## HfZrTaTe4Se2 (#8)
PET-OMat-S (machine-learned potential) results
remark: doubtful: it includes the strain energy of another functional's geometry
mixing enthalpy with respect to Cm HfZrTaTe6 and Cm HfZrTaSe6: 0.925 meV per atom